Calculated properties

SiH2Cl2 adsorption complex on Si0.5Ge0.5(100)-(2x1) at an hydrogen coverage of one atom per dimer atom, not dissociated, surface concentration 0.82E14 cm-2
functional: r2SCAN+rVV10
remark: one random arrangement of the alloy
shortest non-bonded adsorbate Si to surface H distance: 2.94 angstrom
largest Si-H bond length change upon adsorption: 0.004 angstrom
largest Si-Cl bond length change upon adsorption: 0.003 angstrom